{"formula": "Sc₅Mg₂Ir₂Pd", "sg": "No. 127", "xc": "r2SCAN", "heat of formation [eV per atom]": -0.63}
{"formula": "CsAuO", "sg": "No. 139", "xc": "r²SCAN+rVV10", "n-type DOS effective mass [mₑ]": 0.37, "Nc at 300 K [cm^-3]": 5.7e+18, "ΔE to next CB [eV]": 0.68, "effective mass of a hole (m*h) [mₑ]": 6.2, "valence band DOS mass [mₑ]": 12, "VB effective density of states at 300 K [cm^-3]": 1e+21}
{"formula": "copper antimony diselenide", "sg": "No. 160", "xc": "r²SCAN+rVV10", "plasma energy [eV]": 2.21, "rms Fermi velocity ⟨v_F²⟩^(1/2) [×10⁵ m/s]": 4.04, "ρ·λ [×10⁻¹⁶ Ω m²]": 41.8, "ωp,min [eV]": 1.60, "ħω_p (max) [eV]": 2.46, "ρλ product along the best axis [×10⁻¹⁶ Ω m²]": 33.4}
{"formula": "Sc₂H₄S", "sg": "No. 166", "xc": "r2SCAN", "real dielectric function ε1(633 nm)": 8.5, "Im(ε) at 633 nm": 3.5}